Q: What does r2SCAN give for tetragonal Sn₂GeC (space group P-4m2, tetragonal) (+2% biaxial strain parallel to (001))?
A: The out-of-plane strain normal to (001) is -1.656 %.

Q: What does PBE give for tetragonal Co₃Rh₃Ti₂ (space group P-4m2, tetragonal) (+0.5% biaxial strain parallel to (001))?
A: The out-of-plane strain normal to (001) is -0.556 %.

Task: estimate the PBEsol result for InAlN2 (space group I-42d) (+1.2% biaxial strain in the (001) plane).
Answer: out-of-plane strain normal to (001) -1.526 %

Task: estimate the PBE result for tetragonal Al₅Cu₃Pt₂ (space group P4/mmm, tetragonal) (-0.75% biaxial strain parallel to (001)).
Answer: out-of-plane strain normal to (001) 0.815 %